PBE+D3(BJ) run on W3S5Se in Cm, #8, freestanding sheet, 1-layer slab (remark: doubtful) finished: electron affinity (EA) = 3.54 eV
PBE+D3 run on 1T-SnSe2 in P-3m1, #164, freestanding sheet, 4L (remark: doubtful: the cell may not be fully relaxed) finished: electron affinity (EA) = 5.41 eV [lab value: SnSe2 (P-3m1): electron affinity = 5.18 eV (n-type)]
GGA-PBE run on α-LiAlO2 (11-20) surface, 4.2 Å slab finished: electron affinity (EA) = 2.77 eV
DFT-LDA run on Bi4SSeTe4 in C2/m, sheet, 2 layers finished: electron affinity (EA) = 4.84 eV
HSEsol run on Sc3AlN4 (11-20) surface in R-3m, #166, 7.8 Å slab (remark: doubtful: the step to a band edge, which was taken from another method's bands, may not hold here) finished: electron affinity (EA) = 2.73 eV
GGA-PBE run on BN, Se_{N} in a sheet, on 1 of 16 sublattice sites (remark: doubtful) finished: electron affinity (EA) = 2.31 eV
r²SCAN run on In4GaSb5 in I-4m2, (100) surface, 9.3 Å film finished: electron affinity (EA) = 3.98 eV
optB88-vdW run on zinc-blende SiGe (110) surface in F-43m, #216, 3.9 Å layer with hydrogen surface passivation finished: electron affinity (EA) = 2.79 eV
PBE0@PBE run on stishovite (SiO2) in P42/mnm, (100) surface, 10.6 Å film finished: electron affinity (EA) = 3.10 eV [lab value: SiO2 (amorphous): electron affinity = 0.9 eV (300 K, approximate)]
GGA-PBEsol run on monoclinic AlNbO4 (100) surface, 5.8 Å slab finished: electron affinity (EA) = 3.90 eV
HSE06@PBE run on Mg3STe2 (11-20) surface in P3m1, #156, 4.4 Å slab finished: electron affinity (EA) = 2.83 eV
PBE+D3(BJ) run on In2SeS in P-3m1, #164, freestanding sheet, 1-layer slab (remark: doubtful) finished: electron affinity (EA) = 4.58 eV
PBE0@PBE run on In4TeSeS2 in Cm, sheet, 2 layers (remark: doubtful) finished: electron affinity (EA) = 4.17 eV
AM05 run on InGaZnO4 (11-20) surface in R3m, #160, 5.0 Å slab finished: electron affinity (EA) = 4.42 eV
GGA-PBE run on MgZnO2 (11-20) surface in P3m1, #156, 6.6 Å slab finished: electron affinity (EA) = 3.63 eV
HSE06@PBE run on LiOH in P4/nmm, #129, freestanding sheet, 2L finished: electron affinity (EA) = 0.89 eV
HSE run on TiBrCl (100) surface in P4/nmm, #129, 4.6 Å slab finished: electron affinity (EA) = 2.44 eV
GGA-PBEsol run on HfSSe in P3m1, #156, freestanding sheet, 1-layer slab finished: electron affinity (EA) = 5.06 eV
r²SCAN run on AlAs, (110)-cut slab, ca. 14 Å thick finished: electron affinity (EA) = 4.48 eV
GGA-PBE run on In2CS (11-20) surface in R3m, #160, 7.7 Å slab finished: electron affinity (EA) = 4.37 eV
r²SCAN run on InGaNAs in R3m, (11-20) surface, 7.6 Å film finished: electron affinity (EA) = 4.49 eV
GGA-PBEsol run on Bi2Sb2TeSe5, sheet finished: electron affinity (EA) = 5.01 eV
r²SCAN run on MgCdSSe (11-20) surface in P3m1, #156, 8.3 Å slab finished: electron affinity (EA) = 3.71 eV
GGA-PBE run on AgBiS2 (11-20) surface in R-3m, #166, 8.3 Å slab finished: electron affinity (EA) = 3.41 eV